DFT results

Mg2Pb3S3Se2 (11-20) (space group R3m) (8.1 Å slab) was studied in HSE (remark: doubtful: the cells may differ in a second way, such as a distortion that only some of them made, so their differences needn't come from the stated change), where its E_surf equals 0.26 J m-2.
Within GGA-PBEsol, Nb2IrCo3 (10-10) (space group P63/mmc) (8.2 Å slab) is found to have an E_surf of 2.81 J m-2.